Calculated properties

Compound  Symmetry  Theory  ωp [eV]  vF,rms [×10⁵ m/s]  λ × ρ0 [×10⁻¹⁶ Ω m²]  Lowest plasma frequency ωp [eV]  Maximum plasma energy ħω_p [eV]  Electrical resistivity times electron mean free path (ρ·λ) for transport along the best axis [×10⁻¹⁶ Ω m²]
La3Pd4Zn7  C2/m  DFT-r2SCAN  3.42  4.06  18.4  2.67  4.25  12.5
Pt2InBi  P-6m2  DFT-r2SCAN  6.24  9.05  12.0  4.53  6.94  9.94
Ni2CuZn  Cm  DFT-r2SCAN  5.25  4.38  8.13  5.10  5.52  6.69
Sr2AgBi  P4/mmm  r2SCAN+rVV10  3.04  6.21  35.9  2.13  4.31  19.4